Computed values

Task: estimate the HSE06@PBE result for a two-dimensional (2D) nanosheet of Bi₂S₃.
Answer: electron affinity 5.19 eV

Q: What does vdW-DF-cx give for a sheet of PbFI (+1.5% biaxial strain in its plane)?
A: The electron affinity is 4.35 eV.

Q: What does DFT-PBEsol give for a two-dimensional (2D) nanosheet of ordered Sn₀.₅Ge₀.₅Te (remark: doubtful)?
A: The electron affinity is 3.30 eV.

Q: What does DFT-r2SCAN give for a two-dimensional (2D) nanosheet of GeBi₂Se₂Te₂ (remark: doubtful)?
A: The electron affinity is 4.98 eV.

Task: estimate the DFT-HSE06 result for a two-dimensional (2D) nanosheet of ordered Hf₀.₅Ti₀.₅S₂.
Answer: electron affinity 5.37 eV

Task: estimate the LAK result for a two-dimensional (2D) nanosheet of GeS (under an in-plane biaxial strain of +2%) (remark: doubtful: it relaxed to a cell whose proportions differ from the given one's by over 8%).
Answer: electron affinity 3.06 eV

Q: What does HSE06@PBE give for a sheet of Hf3S4Se2 (+0.75% biaxial strain in its plane)?
A: The electron affinity is 4.58 eV.

Task: estimate the DFT-PBEsol result for a two-dimensional (2D) nanosheet of ordered TiS₁.₅Se₀.₅.
Answer: electron affinity 5.91 eV